Calculations on Mn5PtAs2 [P21/m] with r2SCAN+rVV10 yield a total magnetic moment per atom of 0.00 Bohr magnetons per atom. Calculations on V3O4 [I41md] (transition: Néel) with HSE06 fit to orders, Monte Carlo yield a Néel temperature T_N from a fit to HSE06 energies of magnetic orderings of 369 K.